DFT results

According to DFT (r2SCAN), a (010) film of Y7Pd2S2 (about 15 Å thick (on the ordered crystal's own axes), with Bi for the outermost Y) has a D(E) averaged from about 0.2 eV below to about 0.2 eV above E$_{F}$ of 0.931 states/eV per atom.

According to HISS, a (10$\bar{1}$0)-oriented Cu$_{2}$Al surface [P$\bar{3}$m1, #164] (14.2 Å film) (remark: doubtful: the cells may differ in a second way, such as a distortion that only some of them made, so their differences needn't come from the stated change) has a D(E) averaged from about 0.2 eV below to about 0.2 eV above E$_{F}$ of 0.229 states/eV per atom.

At the hybrid DFT (HSE06) level, a (100)-oriented Pt$_{2}$AgZn$_{2}$ surface [P4/mbm, #127] (7.3 Å film) shows a D(E) averaged from about 0.2 eV below to about 0.2 eV above E$_{F}$ of 0.227 states/eV per atom.

At the DFT (r2SCAN) level, a (100)-oriented ZrMoGe surface [Pnma, #62] (3.5 Å film) shows a D(E) averaged from about 0.2 eV below to about 0.2 eV above E$_{F}$ of 0.903 states/eV per atom.

At the SG4 level, InGa$_{4}$As$_{3}$Sb$_{2}$ [R3m, #160] shows a D(E) averaged from about 0.2 eV below to about 0.2 eV above E$_{F}$ of 0.030 states/eV per atom.

According to DFT (r2SCAN), a (101) slab of LaPdBi$_{2}$ (about 8 Å thick (on the ordered crystal's own axes), with As for the outermost Bi) (remark: doubtful) has a D(E) averaged from about 0.2 eV below to about 0.2 eV above E$_{F}$ of 0.340 states/eV per atom.

According to r²SCAN+SOC, LuCu2Si2 [I4/mmm] has a D(E) averaged from about 0.2 eV below to about 0.2 eV above E$_{F}$ of 0.192 states/eV per atom.

According to MS-PBEl, a (10$\bar{1}$0)-oriented SrAl surface [P6$_{3}$/mmc, #194] (11.6 Å film) has a D(E) averaged from about 0.2 eV below to about 0.2 eV above E$_{F}$ of 0.814 states/eV per atom.

At the DFT (r2SCAN) level, a (100) slab of Ba$_{2}$In$_{3}$Bi$_{2}$ (about 12 Å thick (on the ordered crystal's own axes)) shows a D(E) averaged from about 0.2 eV below to about 0.2 eV above E$_{F}$ of 0.494 states/eV per atom.

According to hybrid DFT (HSE06), a (010)-oriented Hf$_{3}$Ti$_{2}$In surface [Cmmm, #65] (19.8 Å film) has a D(E) averaged from about 0.2 eV below to about 0.2 eV above E$_{F}$ of 1.028 states/eV per atom.

At the hybrid DFT (HSE06) level, a (001)-oriented HfZr$_{2}$CN$_{2}$ surface [I4/mmm, #139] (13.8 Å film) shows a D(E) averaged from about 0.2 eV below to about 0.2 eV above E$_{F}$ of 0.225 states/eV per atom.

At the DFT (r2SCAN) level, a (010)-oriented Zr$_{2}$Ti$_{3}$Ge$_{4}$ surface [P2$_{1}$/c, #14] (10.3 Å film) shows a D(E) averaged from about 0.2 eV below to about 0.2 eV above E$_{F}$ of 0.709 states/eV per atom.

According to DFT (r2SCAN), V$_{2}$CGe MAX phase has a D(E) averaged from about 0.2 eV below to about 0.2 eV above E$_{F}$ of 0.607 states/eV per atom.

According to hybrid DFT (HSE06), a (001)-oriented IrCo$_{4}$ surface [I4/mmm, #139] (8.5 Å film) has a D(E) averaged from about 0.2 eV below to about 0.2 eV above E$_{F}$ of 0.388 states/eV per atom, a spin polarisation near the Fermi level of -22.25 % and a maximum local spin moment of 2.120 Bohr magnetons.

At the DFT (r2SCAN) level, the (001) surface of BaPdGa [P213] (10.2 Å film) shows a D(E) averaged from about 0.2 eV below to about 0.2 eV above E$_{F}$ of 0.494 states/eV per atom.

At the r²SCAN+SOC level, Ti$_{4}$AuZn [P4/mmm, #123] shows a D(E) averaged from about 0.2 eV below to about 0.2 eV above E$_{F}$ of 0.629 states/eV per atom.

At the DFT (r2SCAN) level, a (101) slab of ScAgAs$_{2}$ (about 11 Å thick (on the ordered crystal's own axes), with Li for the outermost Ag) shows a D(E) averaged from about 0.2 eV below to about 0.2 eV above E$_{F}$ of 0.377 states/eV per atom.

According to hybrid DFT (HSE06), a (10$\bar{1}$0) slab of Sc$_{3}$IrGa$_{2}$Al$_{3}$ (about 12 Å thick (on the ordered crystal's own axes), with Sn for the outermost Ga) (remark: doubtful: the average over energy may be far from the value at the Fermi level itself, and can even change the other way) has a D(E) averaged from about 0.2 eV below to about 0.2 eV above E$_{F}$ of 0.489 states/eV per atom.

At the MS-PBEl level, a (101) film of PtGaSi (about 10 Å thick (on the ordered crystal's own axes), with Al for the outermost Ga) (remark: doubtful) shows a D(E) averaged from about 0.2 eV below to about 0.2 eV above E$_{F}$ of 0.455 states/eV per atom.

At the WC level, a (101)-oriented La$_{2}$BiTe surface [I4$_{1}$/amd, #141] (11.6 Å film) shows a D(E) averaged from about 0.2 eV below to about 0.2 eV above E$_{F}$ of 0.416 states/eV per atom.

According to DFT (LDA), a (001)-oriented ThPt$_{2}$ surface [I4/mmm, #139] (7.2 Å film) has a D(E) averaged from about 0.2 eV below to about 0.2 eV above E$_{F}$ of 0.348 states/eV per atom.

At the SCAN+rVV10 level, a (110) slab of LaSc$_{2}$Al$_{3}$ (about 12 Å thick (on the ordered crystal's own axes), with In for the outermost Al) shows a D(E) averaged from about 0.2 eV below to about 0.2 eV above E$_{F}$ of 0.664 states/eV per atom.

According to hybrid DFT (HSE06), the (100) surface of Rh4Ni5 [I4/mmm] (11.6 Å film) (remark: doubtful: the cells may be in different spin or electronic states, so their differences needn't come from the stated change) has a D(E) averaged from about 0.2 eV below to about 0.2 eV above E$_{F}$ of 0.295 states/eV per atom and a spin polarisation near the Fermi level of -19.55 %.

At the r²SCAN+SOC level, a (100)-oriented LaScIn surface [P4/nmm, #129] (9.4 Å film) (remark: doubtful: the cells may differ in a second way, such as a distortion that only some of them made, so their differences needn't come from the stated change) shows a D(E) averaged from about 0.2 eV below to about 0.2 eV above E$_{F}$ of 1.343 states/eV per atom.